Calculations on a freestanding sheet of monoclinic indium(II) selenide (2L) with r2SCAN+D3(BJ) yield a mean distance to the closest neighbouring atom of 2.659 Å, a height difference Δz between the highest and lowest atoms of 8.119 Å and an average interlayer spacing of 4.843 Å.
With DFT-PBE, we obtain for the (010) surface of monoclinic Al4GaP4As (#8) (7.9 Å slab) a mean distance to the closest neighbouring atom of 2.360 Å, a separation of the film's two opposite outermost atomic planes of 6.554 Å and a minimum distance between any two atoms of 2.334 Å.
With DFT-PBE, we obtain for the (10-10) surface of HfNb2Zr3C3N3 (P31m) (14.3 Å film) a mean distance to the closest neighbouring atom of 2.192 Å, a separation of the film's two opposite outermost atomic planes of 12.77 Å and a minimum distance between any two atoms of 2.022 Å.
With DFT-PBE, we obtain for the (11-20) surface of rhombohedral AuSbTe2 (#160) (6.2 Å slab) a mean distance to the closest neighbouring atom of 2.797 Å, a separation of the film's two opposite outermost atomic planes of 4.391 Å and a minimum distance between any two atoms of 2.688 Å.
Calculations on the (11-20) surface of trigonal InCuAg2 (#156) (4.5 Å slab) with DFT-PBEsol yield a mean distance to the closest neighbouring atom of 2.619 Å, a separation of the film's two opposite outermost atomic planes of 3.775 Å and a minimum distance between any two atoms of 2.348 Å.
Calculations on the (001) surface of monoclinic ordered TiGe0.5Si1.5 (#13) (8.6 Å slab) with DFT-PBEsol yield a mean distance to the closest neighbouring atom of 2.514 Å, a separation of the film's two opposite outermost atomic planes of 6.930 Å and a minimum distance between any two atoms of 2.451 Å.
With r2SCAN+D3(BJ), we obtain for a sheet of Bi3SbTe6 (Cm) (1 layer) a mean distance to the closest neighbouring atom of 3.054 Å, a height difference Δz between the highest and lowest atoms of 7.531 Å, a lattice parameter a of 4.343 Å and a length of lattice vector b of 7.534 Å.
Calculations on the (100) surface of Zn5S3SeTe (Imm2) (7.9 Å film) with DFT-PBEsol yield a mean distance to the closest neighbouring atom of 2.333 Å, a separation of the film's two opposite outermost atomic planes of 6.814 Å and a minimum distance between any two atoms of 2.268 Å.
With DFT-PBE, we obtain for the (11-20) surface of hexagonal MoHfN2 (#187) (7.4 Å slab) a mean distance to the closest neighbouring atom of 2.119 Å, a separation of the film's two opposite outermost atomic planes of 6.083 Å and a minimum distance between any two atoms of 2.016 Å.
With DFT-PBEsol, we obtain for the (001) surface of C11b tungsten silicide (11.7 Å slab) a mean distance to the closest neighbouring atom of 2.561 Å, a separation of the film's two opposite outermost atomic planes of 10.29 Å and a minimum distance between any two atoms of 2.533 Å.
With DFT-PBEsol, we obtain for the (001) surface of m-hafnium(IV) oxide (10.4 Å slab) (remark: doubtful: the cells may differ in a second way, such as a distortion that only some of them made, so their differences needn't come from the stated change) a mean distance to the closest neighbouring atom of 2.012 Å and a minimum distance between any two atoms of 1.952 Å.
With DFT-PBE, we obtain for the (110) surface of AlN (F-43m) (14.0 Å film) a mean distance to the closest neighbouring atom of 1.874 Å, a separation of the film's two opposite outermost atomic planes of 12.44 Å and a minimum distance between any two atoms of 1.796 Å.
With DFT-PBE, we obtain for the (101) surface of CaCo2As2 (I4/mmm) (7.5 Å film) a mean distance to the closest neighbouring atom of 2.404 Å, a separation of the film's two opposite outermost atomic planes of 6.558 Å and a minimum distance between any two atoms of 2.228 Å.
With DFT (LDA), we obtain for the (001) surface of tetragonal AgTcO4 (silver pertechnetate) (#88) (11.1 Å slab) a mean distance to the closest neighbouring atom of 1.831 Å, a separation of the film's two opposite outermost atomic planes of 10.26 Å and a minimum distance between any two atoms of 1.703 Å.
Calculations on the (10-10) surface of L11 CuNi (4.3 Å slab) with DFT-PBEsol yield a mean distance to the closest neighbouring atom of 2.369 Å, a separation of the film's two opposite outermost atomic planes of 3.369 Å and a minimum distance between any two atoms of 2.338 Å.
With DFT (LDA), we obtain for the (110) surface of ZrTiN2 (P4/mmm) (8.8 Å film) a mean distance to the closest neighbouring atom of 2.083 Å, a separation of the film's two opposite outermost atomic planes of 6.675 Å and a minimum distance between any two atoms of 1.953 Å.
Calculations on the (010) surface of TaNbAsP (Imm2) (3.4 Å film) with DFT-PBE yield a mean distance to the closest neighbouring atom of 2.460 Å, a separation of the film's two opposite outermost atomic planes of 4.881 Å and a minimum distance between any two atoms of 2.425 Å.
With DFT-PBE, we obtain for the (100) surface of tetragonal Ga2Zn2K (#129) (8.9 Å slab) a mean distance to the closest neighbouring atom of 2.783 Å, a separation of the film's two opposite outermost atomic planes of 7.173 Å and a minimum distance between any two atoms of 2.613 Å.
Calculations on the (0001) surface of hexagonal AgTi3 (#194) (7.2 Å slab) with DFT-PBEsol yield a mean distance to the closest neighbouring atom of 2.785 Å, a separation of the film's two opposite outermost atomic planes of 4.672 Å and a minimum distance between any two atoms of 2.765 Å.
With DFT-PBEsol, we obtain for the (11-20) surface of rhombohedral ordered Cd0.5Zn0.5O (#160) (8.4 Å slab) a mean distance to the closest neighbouring atom of 1.968 Å, a separation of the film's two opposite outermost atomic planes of 7.121 Å and a minimum distance between any two atoms of 1.853 Å.
With DFT-PBEsol, we obtain for the (001) surface of Y2Al3As2 (C2/m) (14.0 Å film) a mean distance to the closest neighbouring atom of 2.728 Å, a separation of the film's two opposite outermost atomic planes of 12.16 Å and a minimum distance between any two atoms of 2.597 Å.
Calculations on the (100) surface of orthorhombic CsCNS (#62) (7.9 Å slab) with DFT (r2SCAN) yield a mean distance to the closest neighbouring atom of 1.795 Å, a separation of the film's two opposite outermost atomic planes of 7.593 Å and a minimum distance between any two atoms of 1.185 Å.
With DFT-PBE, we obtain for the (100) surface of monoclinic ZnSiO3 (zinc metasilicate) (#12) (11.8 Å slab) a mean distance to the closest neighbouring atom of 1.823 Å, a separation of the film's two opposite outermost atomic planes of 11.20 Å and a minimum distance between any two atoms of 1.653 Å.
Calculations on the (001) surface of cubic WGe (#198) (7.5 Å slab) with DFT-PBE yield a mean distance to the closest neighbouring atom of 2.540 Å, a separation of the film's two opposite outermost atomic planes of 6.570 Å and a minimum distance between any two atoms of 2.523 Å.
Calculations on the (100) surface of Pd2Ni3 (C2/m) (7.4 Å film) with DFT-PBE yield a mean distance to the closest neighbouring atom of 2.519 Å, a separation of the film's two opposite outermost atomic planes of 6.433 Å and a minimum distance between any two atoms of 2.494 Å.
With DFT-PBEsol, we obtain for the (110) surface of zinc-blende aluminum monophosphide (5.8 Å slab) a mean distance to the closest neighbouring atom of 2.342 Å, a separation of the film's two opposite outermost atomic planes of 4.240 Å and a minimum distance between any two atoms of 2.323 Å.
Calculations on a sheet of 1T-TaS2 (P-3m1) (3 layers) with r2SCAN+D3(BJ) yield a mean distance to the closest neighbouring atom of 2.465 Å, a height difference Δz between the highest and lowest atoms of 14.91 Å and an average interlayer spacing of 5.936 Å.
With DFT-PBE, we obtain for the (100) surface of tetragonal ordered Al0.75In0.25 (#139) (10.5 Å slab) a mean distance to the closest neighbouring atom of 2.967 Å, a separation of the film's two opposite outermost atomic planes of 9.261 Å and a minimum distance between any two atoms of 2.902 Å.
Calculations on the (11-20) surface of rhombohedral molybdenum diboride (6.0 Å slab) with DFT-PBE yield a mean distance to the closest neighbouring atom of 1.885 Å, a separation of the film's two opposite outermost atomic planes of 4.650 Å and a minimum distance between any two atoms of 1.656 Å.
Calculations on the (100) surface of monoclinic PdCoSi2 (#4) (9.2 Å slab) with DFT-PBEsol yield a mean distance to the closest neighbouring atom of 2.354 Å, a separation of the film's two opposite outermost atomic planes of 7.617 Å and a minimum distance between any two atoms of 2.284 Å.
With DFT (r2SCAN), we obtain for the (11-20) surface of WC-type tungsten mononitride (8.5 Å slab) a mean distance to the closest neighbouring atom of 2.132 Å, a separation of the film's two opposite outermost atomic planes of 7.024 Å and a minimum distance between any two atoms of 2.088 Å.
Calculations on the (100) surface of Y3Ag2 (P4/mbm) (4.2 Å film) with DFT-PBE yield a mean distance to the closest neighbouring atom of 2.997 Å, a separation of the film's two opposite outermost atomic planes of 2.395 Å and a minimum distance between any two atoms of 2.966 Å.